Simulation summary

## gallium zinc oxide (amorphous, 2 Ga per 1 Zn), Zn atom (neighbours O at 1.92, 1.94, 1.98 and 2.08 Å; nearest metal Ga at 2.90 Å; 6.51 Å from the defect) at an O vacancy holding one H (charge 0; as H on metal; the missing O was bonded to 2 Ga and 1 Zn; nearest metals Zn at 1.6 Å, Ga at 1.9 Å, Ga at 2.2 Å, Zn at 3.3 Å and Zn at 3.6 Å)
DFT (r2SCAN) results
remark: a learned potential made the glass; this form is never the stable one in HSE06
s-like net spin within the atom's PAW radius: 0.002 electrons
α minus β p-electron population in the atom's PAW sphere: 0.002 electrons
l = 2 spin population in the atom's PAW augmentation sphere: 0.002 electrons

## vitreous SiO<sub>2</sub>, one Ar atom, lowest-energy site in one cell, centered 3.56 Å from the nearest atom of the pristine glass, shortest contact Ar–O 3.56 Å
r2SCAN on r2SCAN+rVV10 geometries results
remark: not checked against measurements; a learned potential made the glass
solution energy (relative to the free gas, negative if bound): -0.10 eV

## Ge–O bond cleavage in GeH<sub>2</sub>(SiH<sub>3</sub>)-OH (a cluster model of SiGe) by HCl in aqueous solution, 3 extra explicit H2O, [preassociated etchant] = 1 M, associative mechanism
LC-ωPBE-D3(BJ)/SMD//B3LYP-D4 results
remark: this method missed its lab check; the change with temperature is unreliable
base-10 logarithm of the per-bond Eyring rate in s⁻¹ at 80 °C and a pre-associated etchant concentration of 1 mol L⁻¹: 8.0

## wurtzite gallium nitride (P6<sub>3</sub>mc, no. 186), substitutional Li on the Ga site complexed with the Li interstitial, Cs-symmetric defect, net charge -1
PBEsol at r2SCAN's lattice results
remark: further local modes may be missing
2nd shortest Li–N bond length at the defect: 1.900 Å
shortest Li–N bond length at the defect: 1.850 Å

## Te-doped orthorhombic Pbcn HfO<sub>2</sub> with 3.12% of cation sites doped, σ = 0, single SQS configuration, Hf<sub>31</sub>TeO<sub>64</sub>
DFT (PBEsol) results
remark: not checked against measurements
shortest pseudocubic lattice parameter: 4.915 Å
intermediate edge length of the pseudocubic cell: 5.209 Å
length of the longest pseudocubic cell edge: 5.717 Å

## SiO2 on Si0.75Ge0.25(001) strained to Si, mean line of the regular O atoms inside the amorphous SiO2 in a stack
PBEsol on HSE06 geometries results
remark: one small model of the interface; the alloy is an ordered stand-in
std. dev. over atoms of the initial-state O 1s BE shift: 0.15 eV

## monoclinic zirconia (P2<sub>1</sub>/c, no. 14), substitutional F on the O site, charge 0, spin 1/2, on the O site with 3 Zr at a mean 2.09 Å, about C1 symmetry, nucleus: Zr with 7 O at 2.06 to 2.25 Å, 3.41 Å from the atom with the most spin
r2SCAN on HSE06 geometries results
remark: hardly checked against measurements for such a metal; the orbital term is left out, and may be large; the isotropic part lacks core polarization; in a test radical the isotropic part was over 25% off the all-electron value
⁹¹Zr anisotropic hyperfine coupling constant b (A∥ = a + 2b): 1.23 MHz

## titanium trialuminide (TiAl<sub>3</sub>) (I4/mmm, no. 139), interstitial N (N<sub>i</sub>) diffusion
PBEsol on rescaled r2SCAN geometries results
remark: not checked against measurements
migration barrier for 3D diffusion without ZPE correction: 1.84 eV
E<sub>m</sub> for 3D diffusion (incl. r2SCAN ZPE): 1.82 eV

## dissociative electron attachment to gas-phase SiHClBr yielding SiHCl⁻ + Br
ωB97M-V//ωB97X-D3(BJ) results
remark: not checked against measurements
0 K thermochemical threshold energy: 1.43 eV

## low-density a-InGaZnO<sub>4</sub> (ρ = 5.24 g/cm³), O atom (bonded to 1 Ga and 3 Zn; 3.57 Å from the defect) at an O vacancy (charge +2; the missing O was bonded to 2 In and 2 Zn; nearest metals Zn at 2.3 Å, In at 2.5 Å, Zn at 3.1 Å, Ga at 3.3 Å and In at 3.3 Å)
DFT (r2SCAN) results
remark: not checked against measurements; a learned potential made the glass; without the cell's charged background, about 0.2 eV higher per unit of positive charge; with the core hole its sign may differ
initial-state chemical shift of the O 1s binding energy from its mean in the defect-free film: -0.10 eV
initial-state ΔBE(O 1s) vs. the same atom without the defect: -0.11 eV

## 4-formula-unit SrTiO<sub>3</sub> perovskite supercell with 1 Hf substituted for Ti, -1% biaxially strained (001) layer, P1 symmetry, pseudocubic setting with a ≤ b, single domain, fixed cell at 0 K
DFT (LDA) results
remark: the same calculation in r2SCAN+rVV10 missed its lab check; functionals give different space groups; for one orientation of the dopants; the cell is polar, so this may be a frozen ferroelectric's response; r2SCAN+rVV10 missed a lab check of how strain shifts anatase's soft mode; omits the quantum motion that keeps real SrTiO3 non-polar
P<sub>ind</sub> normal to the film (E = 1 MV/cm, softer sense): 5.29 μC cm⁻²
stored energy density at an out-of-plane field of 1 MV/cm in the softer direction: 2.92 J/cm³

## amorphous In-Ga-Zn oxide (In:Ga:Zn = 2:2:1), In atom (bonded to 6 O; 3.49 Å from the defect) at interstitial H (charge +1; as a hydroxyl; nearest metals In at 2.3 Å, Ga at 2.6 Å, In at 2.6 Å, In at 2.7 Å and Ga at 2.9 Å)
DFT (r2SCAN) results
remark: not checked against measurements; a learned potential made the glass; without the cell's charged background, about 0.2 eV higher per unit of positive charge; with the core hole its sign may differ
initial-state chemical shift of the In 1s binding energy from its mean in the defect-free film: -0.06 eV
initial-state ΔBE(In 1s) vs. the same atom without the defect: 0.00 eV

## Si0.5Ge0.5(100)-(2×1), with one H on each dimer atom, etch step (*Si)2(*SiH)GeH + H(g) → (*Si)2GeH2 + *SiH• (H• breaking the Ge-Si dimer bond, from the Ge side), at a site where one Ge atom starts bonded to H at 1.54, Si at 2.40, Si at 2.41, Si at 2.44 Å, 1.22 nm² cell
r2SCAN+rVV10 results
remark: this method missed its lab check on barriers; no saddle was found; one random arrangement of the alloy; semilocal DFT tends to lower or remove radicals' barriers
activation energy referenced to the starting configuration of the path: 0.00 eV

## theta-alumina (C2/m, no. 12), vacant Al site, charge -1, spin 1, on the Al site with 4 O at a mean 1.77 Å, about C2h symmetry, nucleus: Al with 4 O at 1.75 to 1.80 Å, 3.12 Å from the atom with the most spin, mean of 4 alike
DD-PBE0 on HSE06 geometries results
remark: the isotropic part lacks core polarization
a<sub>iso</sub>(²⁷Al): -0.53 MHz
axial hyperfine coupling constant b of ²⁷Al with A∥ = a + 2b: 0.29 MHz

## germanium (100) surface in the 2×1 reconstruction with one hydrogen atom at each end of every dimer, etch step (*Ge)2(*GeH)GeF + HF(g) → (*Ge)2GeF2 + *GeH2 (HF breaking the Ge-Ge dimer bond), computational cell spanning 1.28 nm² in the surface plane
transition-state theory on r2SCAN+rVV10 results
remark: this method missed its lab check on barriers
log base 10 of the number of barrier crossings per second per open site from the gas at 25 °C and 1 Torr: -11.8
log base 10 of the number of barrier crossings per second per open site from the gas at 250 °C and 1 Torr: -5.2
log base 10 of the number of barrier crossings per second per open site from the gas at 600 °C and 1 Torr: -1.7
log10(k/s⁻¹) for barrier crossing from the adsorbed state at 25 °C: -10.0
log10(k/s⁻¹) for barrier crossing from the adsorbed state at 250 °C: -0.2
log10(k/s⁻¹) for barrier crossing from the adsorbed state at 600 °C: 5.0

## 4H-silicon carbide, substitutional O on the C site, 4H, C(h) site, q = +1, S = 1/2
DFT (r2SCAN) results
distance of the oxygen atom from its nominal lattice position: 0.44 Å

## scandium trialuminide (Al<sub>3</sub>Sc) (Pm-3m, no. 221), Ti diffusion by exchange with a vacancy, Al sublattice, paired with V_Al, rich limits at the elemental references or the onset of spontaneous vacancy formation, other compounds not considered
optB86b-vdW on r2SCAN geometries results
remark: the same calculation in r2SCAN missed its lab check; an upper bound; diffusion in real samples may be far faster
diffusion activation energy at the equilibrium vacancy concentration under Al-rich conditions: 2.54 eV
diffusion activation energy at the equilibrium vacancy concentration under Sc-rich conditions: 1.90 eV

## indium gallium oxide (amorphous, 1 In per 5 Ga), O atom (neighbours Ga at 1.84 Å (which has 5 O), Ga at 1.88 Å (5 O), Ga at 1.95 Å (4 O); 2.47 Å from the defect) at an O vacancy holding one H (charge -1; as H on metal; the missing O was bonded to 3 Ga; nearest metals Ga at 2.1 Å, Ga at 2.2 Å, Ga at 2.3 Å, Ga at 3.1 Å and Ga at 3.7 Å)
HSE06 ΔSCF on r2SCAN geometries results
remark: not checked against measurements; a learned potential made the glass; metals trap two of the electrons, and in HSE06 such forms are almost never as stable as charge +1; includes a lasting rearrangement of the glass; without the cell's charged background, about 0.2 eV higher per unit of positive charge
ΔBE(O 1s) relative to the O mean in the defect-free film: -0.03 eV

## CuCl* + Si* → Cu* + SiCl* on Cu(111)
harmonic transition-state theory on RPBE//rev-vdW-DF2 results
remark: the saddle is only one stage's, and another may be higher; a lower minimum lies just before the saddle; DFT didn't follow the whole path
lg(k<sub>f</sub>/s⁻¹) at 200 °C, site-normalised, unit coverages: 13.0
lg(k<sub>f</sub>/s⁻¹) at 300 °C, site-normalised, unit coverages: 13.1
lg(k<sub>f</sub>/s⁻¹) at 400 °C, site-normalised, unit coverages: 13.1

## TiN (100), bare, reaction HfCp2Me2 → Hf(C5H5)Me2* + C5H5* (HfCp2Me2 = bis(cyclopentadienyl)dimethylhafnium), 1.16 nm² supercell, gas pressure 10 Pa
transition-state theory on r2SCAN+rVV10 results
remark: this method missed its lab check on sticking probabilities
Arrhenius activation energy of the reaction from the adsorbed state at 250 °C: 1.26 eV
log10 of the prefactor of the reaction from the adsorbed state in s⁻¹ at 250 °C: 12.2
log10 of the forward rate constant from the adsorbed state (s⁻¹) at 250 °C: 0.0
log10 of the backward rate constant (s⁻¹) at 250 °C: -1.1
log10 of the forward rate per site in s⁻¹ at 250 °C, ignoring the reverse reaction: -5.3

## monoclinic hafnium oxide, substitutional P on the O site, 4-coordinate O site, mean O–Hf bond length 2.20 Å, spin-only moments 1 μB (charge +4) and 0 μB (charge +3)
DD-r2SCAN results
remark: it has rearranged away from the named sites; one charge is never the lowest (negative U); the host also self-traps holes; such barriers missed their lab check, and real ones can be far lower
classical barrier for hole capture at charge state +3 (configuration-coordinate diagram): 0.40 eV
Marcus-theory energy barrier to hole capture, initial charge +3: 0.36 eV

## CCN* → CN* + C* on Si-terminated tetragonal MoSi<sub>2</sub>(112)
RPBE//rev-vdW-DF2 results
activation energy (E<sub>a</sub>) relative to the adsorbed reactant state: 1.82 eV

## Ni adatom on Ni/Si-terminated δ-Ni2Si(001), unreconstructed, termination with the lowest surface energy
DFT (r2SCAN) results
remark: not checked against measurements; this ideal face wouldn't be stable in equilibrium
hop-rate prefactor along [010] (Vineyard, harmonic approximation): 3.2 THz
modulus of the imaginary normal-mode frequency at the saddle-point configuration, jump along [010]: 1.9 THz

## ethylcyclopentadiene dehydrogenation (EtCpH* → EtCp* + H*) on Ni(111), EtCpH: 1-ethylcyclopentadiene
optB88-vdW//rev-vdW-DF2 results
remark: not checked against measurements
reaction energy at infinite separation of the adsorbed species: -0.57 eV